First-principles data

When a free-standing (101) film of 8 cation layers cut from polar orthorhombic (Pca21) ZrO2 (polar axis c, 1×2 cell, with 1 × (F⁻ added on the positive face and O replaced by F on the negative face) per 74 Å² cell) is calculated with one-shot HSE06 on r2SCAN+rVV10 orbitals and geometries (remark: not checked against measurements; includes the effect of the field from its faces' net charge; the bare film is only metastable), the reaction energy per pair of surface charges added to the bare film, consuming HF and releasing H2O (negative = favorable) is -4.973 eV.